Computed values

When B1 LiCl is calculated with r2SCAN+D3, the computed band gap is 7.48 eV. Experimentally, it has a band gap of 9.5 eV (NaCl structure, approximate value).